First-principles data

## NiAu₂ (C2/m), (001) facet, thickness t = 6.7 Å
HSE results
remark: doubtful
work function: 4.66 eV

## In₇GaSe₈, neutral vacant indium site (Va_{In}) (site 3 of 3) in a sheet, 32-atom cell, μi = μi(pure element)
GGA-PBEsol results
formation energy: 2.33 eV

## SnSi₁₁ (P31m), neutral vacant silicon site (Va_{Si}) (site 2 of 5), 36-site supercell
LDA results
largest spin moment on one atom: 0.000 μB

## W2Cr4GeSi (P4/mmm)
HSE results
density of states within about 0.4 eV of the Fermi level: 0.374 states/eV per atom
spin polarisation near the Fermi level: -19.44 %
largest spin moment on one atom: 1.679 μB

## La₂YScO₆ (R3), lanthanum-site titanium (Ti_{La}) (site 2 of 2), site fraction 1/6
PBEsol+U results
net spin moment of the cell: 1 μB
largest spin moment on one atom: 0.851 μB

## MgCdCoAs2O8 (P1)
r²SCAN results
electron effective mass: 0.40 m_e

## Zr₄SiC₂ (P2₁/m), neutral vacant zirconium site (Va_{Zr}) (4-fold site), 28-site supercell
GGA-PBEsol results
density of states within about 0.4 eV of the Fermi level: 0.527 states/eV per atom

## Zr₂Ta₂Rh (I4/mmm)
r²SCAN results
formation energy: -0.33 eV/atom